Simulation summary

With DFT (r2SCAN), we obtain for fluorite silica (remark: doubtful: it includes the strain energy of another functional's geometry) a structural energy difference relative to the C2 form of 1276 meV atom⁻¹.